Simulation summary

TiSi3O8 [Cmmm, No. 65] by DFT (PBEsol) (remark: doubtful) => electron effective mass m* 1.84 m_e
WS2 [P6_3/mmc, No. 194] by PBE+D3(BJ) => electron effective mass m* 0.50 m_e
Se [P3121], +1.5% biaxial strain in the (0001) plane by PBEsol+D3(BJ) (remark: doubtful: the gap is so narrow that the bands may be inverted) => electron effective mass m* 0.06 m_e
Ga4PAs3 [Pc, No. 7] by DFT (PBEsol) => electron effective mass m* 0.05 m_e; vs experiment: GaP0.25As0.75 (alloy, F-43m): electron mass 0.15 m_e (5.7e+18 carriers per cm³, 300 K, n-type, reflectivity and Faraday rotation)
BaSnO2 [Pma2, No. 28] by r2SCAN meta-GGA => electron effective mass m* 0.44 m_e
AlB3N4 [Pm], +5.4% shear strain between [100] and [010] by DFT (PBEsol) => electron effective mass m* 0.62 m_e
Ga3AlO6 [R3], +1.6% biaxial strain in the (0001) plane by DFT (PBE) => electron effective mass m* 0.27 m_e
La2YLuO6 [P3m1, No. 156], -3% biaxial strain in the (0001) plane by DFT (PBEsol) => electron effective mass m* 1.45 m_e
Pb5STe4 [I4/mmm, No. 139], at 1.5 GPa by DFT (PBE) => electron effective mass m* 0.18 m_e
Sc2GaAl2N5 [R-3m, No. 166], on the lattice of Sc2InAl2N5 by DFT-LDA => electron effective mass m* 0.37 m_e
ScGaTa2O8 [Imm2, No. 44] by DFT (PBE) => electron effective mass m* 0.64 m_e
ZnHfF6 [Fm-3m, No. 225] by r2SCAN meta-GGA => electron effective mass m* 0.60 m_e
YCu2InO4 [C2/m] by DFT (PBEsol) => electron effective mass m* 0.52 m_e
Na3ScF2Br4 [I4/mmm, No. 139] by DFT (PBE) (remark: doubtful) => electron effective mass m* 2.81 m_e
BiSi2NbO8 [I-4m2, No. 119], +2.25% uniaxial strain along [001] by DFT (PBEsol) => electron effective mass m* 1.28 m_e
Ba4HfZr3O12 [Im-3m, No. 229], +2% biaxial strain in the (001) plane by GLLB-SC => electron effective mass m* 0.58 m_e
Mg3ZnS2Se2 [P3m1, No. 156], on the lattice of Cd3ZnS2Se2 by mBJ => electron effective mass m* 0.31 m_e
CaHfO3 [Pm-3m, No. 221], on the lattice of CaTiO3 by DFT (PBE) => electron effective mass m* 0.45 m_e
ZrTiO4 [C2/m, No. 12], +1.6% uniaxial strain along [010] by DFT (PBEsol) => electron effective mass m* 2.20 m_e
Al4SbAs2P [P-42m, No. 111], on the lattice of Ga4SbAs2P by DFT (PBE) => electron effective mass m* 0.16 m_e
HSe [P4_12_12, No. 92] by rev-vdW-DF2 => electron effective mass m* 0.61 m_e
W2Mo2S7Se [Cm, No. 8] by GFN1-xTB (tight binding) => electron effective mass m* 0.92 m_e
SnSi4Ge5 [I-4, No. 82], +1.6% uniaxial strain along [001] by DFT-LDA => electron effective mass m* 0.26 m_e
CdHgZr2S6 [R32, No. 155], +1.6% biaxial strain in the (0001) plane by DFT-LDA => electron effective mass m* 0.38 m_e